Calculated properties

r2SCAN+rVV10 predicts that K2TiS3 (Cmcm) has a theoretical density of 2.37 g cm⁻³, a decomposition energy ΔEd (compound minus competing phases) of -36 meV per atom and a cohesive energy of the solid of 4.27 eV per atom. r2SCAN predicts that Hf8 N8 Te9 (#166) has a theoretical density of 8.71 g cm⁻³, a decomposition energy ΔEd (compound minus competing phases) of 82 meV per atom, a cohesive energy of the solid of 5.62 eV per atom and a DOS at EF of 0.22 per eV per atom. r2SCAN+rVV10 gives GaAlTe2 (Cmc21) a theoretical density of 4.68 g cm⁻³, a decomposition energy ΔEd (compound minus competing phases) of 13 meV per atom and a cohesive energy of the solid of 3.38 eV per atom. SCAN predicts that Hf1 Nb1 O4 (#2) has a theoretical density of 8.26 g cm⁻³. r2SCAN gives LaAcB4C2 (R-3m) a theoretical density of 6.66 g cm⁻³, a decomposition energy ΔEd (compound minus competing phases) of 58 meV per atom, a cohesive energy of the solid of 6.38 eV per atom and a DOS at EF of 0.32 per eV per atom. r2SCAN predicts that BiTh3N3 (C2/m) has a theoretical density of 10.21 g cm⁻³, a decomposition energy ΔEd (compound minus competing phases) of -28 meV per atom and a cohesive energy of the solid of 6.68 eV per atom. r2SCAN predicts that Ba2 N1 Nb2 O5 (#51) has a theoretical density of 6.65 g cm⁻³, a decomposition energy ΔEd (compound minus competing phases) of 5 meV per atom, a cohesive energy of the solid of 6.43 eV per atom and a DOS at EF of 0.19 per eV per atom. r2SCAN+rVV10 predicts that Mg3 O1 Si1 (#15) has a theoretical density of 2.03 g cm⁻³, a decomposition energy ΔEd (compound minus competing phases) of 155 meV per atom and a cohesive energy of the solid of 3.80 eV per atom. r2SCAN gives Sc1 Si2 (#63) a theoretical density of 3.33 g cm⁻³, a decomposition energy ΔEd (compound minus competing phases) of 73 meV per atom, a cohesive energy of the solid of 4.96 eV per atom and a DOS at EF of 0.35 per eV per atom. r2SCAN predicts that Cs1 O6 Te1 V1 (#46) has a theoretical density of 5.28 g cm⁻³, a decomposition energy ΔEd (compound minus competing phases) of -31 meV per atom and a cohesive energy of the solid of 4.63 eV per atom. r2SCANh predicts that O20 Si1 V7 (#2) has a theoretical density of 3.02 g cm⁻³ and a decomposition energy ΔEd (compound minus competing phases) of 85 meV per atom. r2SCAN gives NaHf2N3 (Fddd) a theoretical density of 9.75 g cm⁻³, a decomposition energy ΔEd (compound minus competing phases) of 42 meV per atom and a cohesive energy of the solid of 6.32 eV per atom.